{"formula": "In8N3As5", "sg": "I-4m2", "case": "neutral As vacancy (site 1 of 2), 32-atom cell, from the pure elements", "xc": "DFT-HSE06", "remark": "doubtful: it includes the strain energy of another functional's geometry", "defect formation energy [eV]": 1.55}
{"formula": "In₂Na₂SiS₆", "sg": "No. 9", "case": "point defect Sᵢ⁰, pure-element reservoirs, 44-atom supercell", "xc": "DFT-PBEsol", "defect formation energy [eV]": 0.85}
{"formula": "CdPbNa₂Cl₆", "sg": "No. 146", "case": "point defect V_Cl⁰ (site 1 of 2), pure-element reservoirs, 30-atom supercell", "xc": "DFT-PBEsol", "defect formation energy [eV]": 3.37}
{"formula": "CuAgBa₂", "sg": "No. 2", "case": "point defect Cᵢ⁰, pure-element reservoirs, 32-atom supercell", "xc": "WC", "remark": "doubtful: it includes the strain energy of another functional's geometry", "defect formation energy [eV]": 1.55}
{"formula": "Zr₂HfN", "sg": "No. 36", "case": "point defect V_N⁰, pure-element reservoirs, 32-atom supercell", "xc": "DFT-HSE06", "remark": "doubtful: it includes the strain energy of another functional's geometry", "defect formation energy [eV]": 3.98}
{"formula": "Zn₄LaMg₂", "sg": "No. 139", "case": "point defect V_La⁰, pure-element reservoirs, 28-atom supercell", "xc": "rMS-RPBEl", "remark": "doubtful: it includes the strain energy of another functional's geometry", "defect formation energy [eV]": 2.03}
{"formula": "CrW₄NbN₆", "sg": "No. 187", "case": "point defect V_N⁰ (next to 6 W), pure-element reservoirs, 48-atom supercell", "xc": "DFT-HSE06", "remark": "not the ground state; doubtful: it includes the strain energy of another functional's geometry", "defect formation energy [eV]": 0.11}
{"formula": "ZnCdMg₄Se₆", "sg": "No. 10", "case": "point defect V_Mg⁰ (site 1 of 2), pure-element reservoirs, 24-atom supercell", "xc": "DFT-PBEsol", "defect formation energy [eV]": 3.78}